Computed values

When the reaction O-[C3H9Si]* + LaCp3 → O-La(C5H5)2* + [C3H9Si]C5H5 (LaCp3 = tris(cyclopentadienyl)lanthanum) at a full inhibitor layer of (dimethylamino)trimethylsilane (bound by SiMe3(NMe2) + H* → SiC3H9* + C2H7N; 2.8 per nm²) on amorphous SiO2 with 4.1 OH per nm² (1.45 nm² cell, gas at 10 Pa) is calculated with transition-state theory on ωB97M-V//r²SCAN+rVV10 (remark: not checked against measurements; a higher saddle may lie on the way; from a constrained structure, not a true saddle; one patch of a glass that a learned potential made; the slab has a lower form; the true top may be higher; with estimated vibrations), the log10 of the site-normalised net rate (s⁻¹) at 150 °C, parallel reactions not considered is -18.9, the log10 of the site-normalised net rate (s⁻¹) at 250 °C, parallel reactions not considered is -15.6 and the log10 of the site-normalised net rate (s⁻¹) at 350 °C, parallel reactions not considered is -13.3.
We ran ωB97M-V//r²SCAN+rVV10 on the reaction RuCp2 → Ru(C5H5)* + C5H5* (RuCp2 = bis(cyclopentadienyl)ruthenium) on pristine amorphous HfO2 (1.19 nm² supercell) (remark: r2SCAN+rVV10 missed its lab check on barriers; an approximate top, which may be no true saddle; one patch of a glass that a learned potential made) and found that its barrier height measured from the adsorbed state is 1.83 eV and its apparent barrier (transition state vs. separated reactants) is 0.59 eV.
We ran transition-state theory on r²SCAN+rVV10 on the reaction [O]* + MoOF4 → F* + [O]MoOF3* at a full inhibitor layer of acetic acid (bound by AcOH → C2H3O* + O* + ½ H2; 3.9 per nm²) on clean Mo(110) surface (supercell area 1.54 nm², p_gas = 10 Pa) (remark: not checked against measurements; the product can fall back, so it assumes a further step that takes 1 s; what leaves is a radical; with estimated vibrations) and found that its log10 of the site-normalised net rate (s⁻¹) at 250 °C, parallel reactions not considered is 4.2, its log10 of the site-normalised net rate (s⁻¹) at 400 °C, parallel reactions not considered is 2.9 and its log10 of the site-normalised net rate (s⁻¹) at 550 °C, parallel reactions not considered is 0.0.
We ran optB88-vdW//r²SCAN+rVV10 on tricarbonyl(trimethylenemethane)ruthenium adsorbed on a full inhibitor layer of benzoic acid (bound by PhCOOH → C7H5O2* + ½ H2; 1.9 per nm²), less one molecule per cell, on clean Ru(0001) surface (1.57 nm² supercell) (remark: not checked against measurements) and found that its ΔE_ads for the molecularly adsorbed state (negative = stable) is -3.20 eV.
We ran transition-state theory on rev-vdW-DF2//r²SCAN+rVV10 on the reaction Ta(NtBu)(NMe2)3 → C10H26N4Ta* + H* (by C-H scission; Ta(NtBu)(NMe2)3 = (tert-butylimido)tris(dimethylamido)tantalum) at a full inhibitor layer of butanethiol (bound by BuSH → C4H9S* + ½ H2; 6.1 per nm²), less one molecule per cell, on clean Cu(111) surface (supercell area 1.48 nm², p_gas = 10 Pa) (remark: not checked against measurements; a product has no bond to the surface, and might desorb; a surface atom is drawn up, over an unknown barrier; an unconfirmed saddle; its electronic state is in doubt; with estimated vibrations) and found that its log10 of the reverse rate constant in s⁻¹ at 250 °C is 2.1.
When the reaction MoCl5 → MoCl4* + Cl* at a full inhibitor layer of 3-hexyne (bound by hexyne + H* → C6H11*; 2.8 per nm²) on OH-covered wurtzite CoO(0001) (5.7 bridging OH/nm²) as a model for the native oxide on Co (supercell area 1.40 nm², p_gas = 10 Pa) is calculated with transition-state theory on optB88-vdW//r²SCAN+rVV10 (remark: not checked against measurements; from a constrained structure, not a true saddle; its electronic state is in doubt; the adsorbed precursor is ionized, so this holds only at about one per cell; the product can fall back, so it assumes a further step that takes 1 s; this method nearly closes the oxide's gap; with estimated vibrations), the log10 of the site-normalised net rate (s⁻¹) at 250 °C, parallel reactions not considered is -6.9, the log10 of the site-normalised net rate (s⁻¹) at 400 °C, parallel reactions not considered is -8.3 and the log10 of the site-normalised net rate (s⁻¹) at 550 °C, parallel reactions not considered is -9.2.
We ran rev-vdW-DF2//r²SCAN+rVV10 on the reaction Hf(NMe2)4 → C8H23HfN4* + H* (by C-H scission; Hf(NMe2)4 = tetrakis(dimethylamido)hafnium) at a full inhibitor layer of 1-octanethiol (bound by OctSH → C8H17S* + ½ H2; 6.1 per nm²) on bare W(110) (1.48 nm² cell) (remark: not checked against measurements; from a constrained structure, not a true saddle) and found that its apparent barrier (transition state vs. separated reactants) is 11.94 eV, its barrier height measured from the adsorbed state is 12.37 eV and its ΔETS = ETS(with inhibitor) − ETS(without inhibitor), best site on each surface is 14.98 eV.
We ran rev-vdW-DF2//r²SCAN+rVV10 on bis(ethylcyclopentadienyl)ruthenium adsorbed on a full inhibitor layer of imidazole (bound by imidazole → C3H3N2* + ½ H2; 3.9 per nm²) on bare TiN(100) (1.78 nm² cell) (remark: not checked against measurements) and found that its ΔE_ads for the molecularly adsorbed state (negative = stable) is -0.82 eV.